dimolybdenum nitride (Mo2N) (space group I41/amd), substitutional Li on the Mo site (Li_Mo) / r2SCAN / q_Bader(Li): 0.87 e / atomic magnetic moment of lithium: 0 μ_B / defect relaxation volume: -0.1 Å^3 / closest Li-N contact: 2.01 Å
a-GaZnO (Ga:Zn = 2:1), O atom (bonded to 3 Ga; 3.40 Å from the defect) at an O vacancy holding one H (charge -1; as H on metal; the missing O was bonded to 2 Ga and 1 Zn; nearest metals Ga at 1.6 Å, Zn at 1.8 Å, Ga at 3.1 Å, Zn at 3.4 Å and Ga at 3.5 Å) / r2SCAN (remark: not checked against measurements; a learned potential made the glass; metals trap two of the electrons; without the cell's charged background, about 0.2 eV higher per unit of positive charge; with the core hole its sign may differ) / O 1s BE shift (initial state only) vs. mean O BE of the defect-free film: -0.23 eV / O 1s BE shift (initial state only, same atom, defective minus pristine): -0.20 eV
a-InZnO (In:Zn = 2:1), O atom (bonded to 1 In and 3 Zn; 3.63 Å from the defect) at an O vacancy with one H 2.7 Å away (charge -1; as H on metal; the missing O was bonded to 3 In and 1 Zn; the metals nearest to the vacant site are In at 1.5 Å, In at 2.1 Å, Zn at 2.2 Å, In at 2.4 Å and In at 3.7 Å) / HSE06 on r2SCAN geometries (remark: such values missed their lab check; a learned potential made the glass; it may ionize in a larger cell; metals trap two of the electrons, and in HSE06 such forms are almost never as stable as charge +1) / oxygen-17 quadrupolar coupling C_Q: 2.49 MHz
rhenium (Re) (space group P63/mmc), diffusion of interstitial O, fastest diffusion direction [001], 1 bar O2, dilute limit assumed, compound formation neglected / PBEsol + harmonic transition-state theory on rescaled r2SCAN geometries and vibrations (remark: the same calculation in r2SCAN missed its lab check on diffusivities; reaching this path from the most stable site may cost more) / common logarithm of the permeability coefficient in atoms per metre per second at 100 °C: 1.2 / common logarithm of the permeability coefficient in atoms per metre per second at 400 °C: 8.5 / common logarithm of the permeability coefficient in atoms per metre per second at 800 °C: 11.9
hydroxylated monoclinic-phase HfO2 (-111), OH site density 2.3 per nm² terminal plus 2.3 per nm² bridging, reaction O-Si(OEt)3* + H2O → O-Si(OH)(OEt)2* + EtOH (co-reactant's ligand exchange; following O-H* + Si(OEt)4 → O-Si(OEt)3* + EtOH; the grafted Si is bonded to two O of the surface), surface cell area 1.31 nm² / r2SCAN+rVV10 / R(H-O) in the transition-state geometry, new bond: 1.24 Å / R(Si-O) in the transition-state geometry, new bond: 1.83 Å / TS bond length of the O–H bond that is cleaved: 1.16 Å / TS bond length of the Si–O bond that is cleaved: 2.86 Å / TS bond length of the Hf–O bond that is cleaved: 2.13 Å / lower bound on ν_imag at the transition state: 199 cm^-1
a free-standing (001) film of 10 cation layers cut from rutile (P42/mnm) TiO2, 2×2 cell, with 8 HF taken up on each face per 84 Å² cell / r2SCAN+rVV10 (remark: not checked against measurements; these methods wrongly put other TiO2 phases below rutile) / total energy minus the energies of bulk rutile (P42/mnm) and isolated HF at 0 K: -273.7 meV per cation
silylated SiO2 (α-cristobalite, (101) face) with 2.4 –OSi(CH₃)₃ and 2.4 residual OH per nm², Mo atom (bonded to 5 Cl, and to O of the surface) of intact adsorbed MoCl5, coverage = 0.61/nm2 / r2SCAN ΔSCF on r2SCAN+rVV10 geometries (remark: not checked against measurements; one of several forms of this termination; less sure, as electrons probably drifted into a level that the hole pulls down; about the mean of a spin-split line; functionals disagree widely; less sure for a transition metal in a compound) / core-level Mo 3d5/2 binding-energy shift relative to Mo bonded to 6 C in gaseous hexacarbonylmolybdenum: 2.45 eV / final-state (screening) part of the Mo 3d5/2 shift (relative to Mo bonded to 6 C in gaseous hexacarbonylmolybdenum): -1.15 eV
4H-SiC (space group P63mc), vanadium (V, which isn't a vacancy) on Si's site next to a vacancy of C, 4H polytype, charge 0, spin 1/2, on the hexagonal site of C and the hexagonal site of Si, about Cs symmetry, nucleus: Si with 4 C at 1.87 to 1.90 Å, 3.13 Å from the atom with the most spin, mean of 4 alike / PBEsol on HSE06 geometries / Voronoi spin population of the atom: 0.006 electrons